DFT results

ReTa$_{3}$Cs$_{2}$O$_{12}$ [#160]; DFT-r2SCAN; E$_{f}$: -2.70 eV atom⁻¹